Ga3AsP2 (P4mm) by PET-OMAD-S (machine-learned potential) → formation energy per atom -0.07 eV/atom
orthorhombic Al$_9$Nb$_2$Ta (No. 71) by DFT (PBEsol) → formation energy per atom -0.39 eV/atom
trigonal Mg$_6$S$_4$TeSe (No. 143) by DFT (PBEsol) → average electron effective mass 0.23 mₑ
VHfZrNbO8 (I-4, #82) by MACE-MPA-0 (machine-learned potential) → frequency of the highest optical mode at Γ in the computed cell 757.0 cm⁻¹